Calculated properties

1. CaPtAl4Ge2 (R-3m): r2SCAN meta-GGA formation energy from the elements -0.68 eV atom⁻¹